Simulation summary

Within RPBE//rev-vdW-DF2, formation of cyclo[CCH(O)CHCHCHCH]* and H* from cyclo[CH(O)CHCHCHCHCH]* on the Ru(10-11) facet is found to have an energy barrier for the surface reaction from the adsorbed initial state of 0.71 eV.